Simulation summary

With HSE, we obtain for a (111) slab of cubic Ag2O (film thickness 5.4 Å) an E_vac − E_CBM of 4.30 eV.
With GGA-PBE, we obtain for a (11-20) slab of PbSi9 (space group #160) (film thickness 7.9 Å) a surface energy γ of 1.12 J m-2.
Calculations on a neutral N self-interstitial (N(i)) in zinc blende NY (Y-rich limit, 32-atom supercell) with SevenNet-0 (machine-learned potential) yield a formation energy of 4.53 eV.
Calculations on a neutral interstitial He atom (He(i)) in Al6LuTh (space group #187) (calculated in a cell of 24 atoms) with r²SCAN yield a largest displacement of a host atom of 0.311 Å.
With PBEsol+D3, we obtain for a (111) slab of face-centered cubic Cu (film thickness 8.4 Å) (remark: doubtful: it includes the strain energy of another functional's geometry) a surface energy γ of 2.51 J m-2. As measured, Cu (Fm-3m) has a mean surface energy of 1.67 J/m².
With optB86b-vdW, we obtain for S at the As position (SAs) in AlAs2Sc (space group #166) (dopant: S, 12.5%) (remark: doubtful) a DOS near E_F (about ±0.4 eV) of 0.281 states/eV per atom.
Calculations on Co2Cu (space group #164) with EAM (force field) yield a G_VRH of 61.78 GPa, a Young's modulus (Voigt–Reuss–Hill average) of 163.8 GPa, an elastic stiffness c11 of 244.5 GPa, an elastic stiffness c12 of 133.5 GPa, an elastic stiffness c13 of 89.04 GPa and an elastic stiffness c33 of 295.8 GPa.
Calculations on hcp Pt (space group #194) with GGA-PBE yield an a-axis lattice constant of 2.758 Å, a length of lattice vector c of 4.776 Å, a D_calc of 20.59 g/cm³, a mean nearest-neighbour distance of 2.758 Å and a shortest nearest-neighbor distance of 2.758 Å. Experiment gives Pt (native platinum, Fm-3m) a density of 21.5 g/cm³.
Calculations on ordered Cs0.5Rb0.5Cl0.5I0.5 (space group #35) with GGA-PBEsol yield a D_calc of 4.224 g/cm³, a mean nearest-neighbour distance of 3.578 Å and an I–neighbour distance averaged over the 14 closest atoms of 3.954 Å.
Calculations on NiPdTe4 (space group #12) with SevenNet-l3i5 (machine-learned potential) yield a bulk modulus B_0 of 47 GPa.
Calculations on Ag4AlCu3 (space group #25) with PET-OMAD-S (machine-learned potential) yield a bulk modulus B_0 of 125 GPa.
Calculations on a sheet of SnBiSbTe4 (space group C2/m) (2 layers) with r²SCAN+rVV10 yield a conduction-band effective mass of 0.13 m_0.
Calculations on a sheet of HfSnS2Se2 (space group Pm) (2 layers) with rev-vdW-DF2 yield a cleaving energy of 0.34 J m-2.
With r²SCAN, we obtain for the (100) surface of Ca4P2O (space group I4/mmm) (9.0 Å film) an E_vac − E_VBM of 3.02 eV.
With rev-vdW-DF2, we obtain for MoReS4 (space group #12) a DOS near E_F (about ±0.4 eV) of 0.443 states/eV per atom.
With GGA-PBE, we obtain for HfNi3Sn3Zr2 (space group #44) a direction-averaged hole mass m_h (harmonic mean) of 0.597 m_0.
With GGA-PBEsol, we obtain for rhombohedral perovskite KNbO3 an a-axis lattice constant of 5.658 Å and a length of lattice vector c of 6.949 Å.
Calculations on the (001) surface of rock-salt BaSe (space group Fm-3m) (6.7 Å film) with SevenNet-0 (machine-learned potential) yield a surface energy γ of 0.24 J m-2.
Calculations on a (110) slab of B3 CTi (film thickness 5.0 Å) with r²SCAN (remark: doubtful: it includes the strain energy of another functional's geometry) yield a surface energy γ of 2.13 J m-2. Experimentally, CTi (Fm-3m) has a mean surface energy of 1.19 J/m² (face).
With r²SCAN, we obtain for MoNbSe8W2 (space group #25) (remark: doubtful: it includes the strain energy of another functional's geometry) a ΔH_f of -0.71 eV atom⁻¹.
Calculations on a neutral Cl vacancy in rock-salt KCl (space group Fm-3m) (32-atom cell) with GGA-PBE yield a mean outward NN displacement Δr around the defect of 0.029 Å and a largest displacement of a host atom of 0.029 Å.
With GGA-PBEsol, we obtain for CdZnSSe (space group P3m1) an a-axis lattice constant of 4.009 Å, a length of lattice vector c of 6.716 Å, a D_calc of 5.130 g/cm³, a mean nearest-neighbour distance of 2.438 Å and a shortest nearest-neighbor distance of 2.406 Å.
Calculations on NbSi2 (space group #153) with GGA-PBE yield an a-axis lattice constant of 4.811 Å and a length of lattice vector c of 6.606 Å.
Calculations on a (010) slab of CN2Ti2V (space group #71) (film thickness 8.3 Å) with LDA yield a WF of 3.73 eV.